the Li2BaMg2Si2 (10-11) surface (R-3m) was studied in r²SCAN+rVV10, where its IP equals 2.62 eV.